Simulation summary

Cu2ZnSiTe2S2 (C2), Sb on Te's site
functional: r2SCAN, against HSE06's band edges
defect's deepest level, from the nearer band edge: 0.24 eV
defect's acceptor level, above the valence-band top: 0.24 eV
defect's classical barrier to capture: 4.68 eV
peak energy of the acceptor's emission: 1.43 eV

Tm$_{3}$HfN$_{4}$ (Cmmm, #65)
functional: DFT-r2SCAN
shear modulus: 165 GPa
Young's modulus: 393 GPa

CsCl-type LaTl (Pm-3m), (111) surface
functional: DFT-r2SCAN
surface energy: 0.8 J/m2

HfMo$_{2}$O$_{8}$ (hafnium molybdate) (C2/m, #12)
functional: r2SCAN+rVV10
remark: without LO-TO splitting
highest zone-center phonon frequency: 1000 cm-1

RbTl$_{2}$In$_{2}$ (I4/mmm, #139)
functional: r2SCAN+rVV10
density: 7.44 g/cm³
energy above competing phases: 7 meV/atom
cohesive energy: 2.32 eV/atom
states at Fermi level: 0.41 per eV per atom

Sr$_{3}$AgZr$_{4}$(AsO$_{4}$)$_{8}$ (P1, #1)
functional: r2SCANh
formation energy: -2.2 eV/atom

ZnBeTe$_{2}$ (I$\bar{4}$2d, #122)
functional: the study of doping limits (r2SCAN, against HSE06's band edges)
p-type doping limit above the valence-band top: -0.71 eV
n-type doping limit below the conduction-band bottom: 0.92 eV

Hg$_{2}$ZnS$_{3}$ (Cc, #9)
functional: r2SCAN+rVV10
density: 6.70 g/cm³
energy above competing phases: 35 meV/atom
cohesive energy: 2.52 eV/atom

ZnGeTeO$_{6}$ (P312, #149)
functional: DFT-HSE06
calculated least direct gap: 4.12 eV
calculated band gap with spin-orbit coupling: 3.97 eV

Sc$_{4}$GaTe$_{3}$ (P2/c, #13)
functional: r2SCAN+rVV10
net magnetic moment: 0.0 μB/atom

vacancy-ordered double perovskite rubidium hexachlorohafnate (Fm$\bar{3}$m, #225)
functional: DFT-HSE06
calculated least direct gap: 5.41 eV
calculated band gap with spin-orbit coupling: 5.31 eV

SrCu$_{9}$Si$_{4}$ (I4/mcm, #140)
functional: DFT-r2SCAN
remark: −2.03 eV on another face
adsorption energy of S by r2SCAN: -1.61 eV

Sc$_{2}$Ir$_{2}$O$_{7}$ (Fd$\bar{3}$m, #227), neutral O vacancy
functional: DFT-r2SCAN
change of the net moment by a vacancy: 0.01 μB

Zn$_{3}$TeS$_{2}$ (Cc, #9), substitutional I impurity at the Te site
functional: the study of a defect (r2SCAN, against HSE06's band edges)
defect's formation energy in mid-gap, under the growth that favours it: 0.29 eV

BaGe$_{2}$P$_{2}$ (P4$_{2}$mc, #105)
functional: DFT-HSE06
bulk modulus in HSE06: 54 GPa
shear modulus in HSE06: 35 GPa
Young's modulus in HSE06: 86 GPa

Sr$_{5}$Cu$_{2}$N$_{4}$ (P4/ncc, #130)
functional: DFT-r2SCAN
net magnetic moment: 0.0 μB/atom